DFT results

1. rutile GeO2 [P42/mnm], Ag on Ge's site, net spin 0 μB at charge +1 and 1 μB at charge 0, in a metastable form at charge +1: HISS (remark: such values missed their lab check) emission width at 0 K (electron capture at charge +1) 0.67 eV
2. diamond cubic Si [Fd-3m], Bi on Si's site next to C on Si's site, net spin 1 μB at charge 0 and 0 μB at charge -1: HISS (remark: such values missed their lab check) emission width at 0 K (hole capture at charge -1) 0.17 eV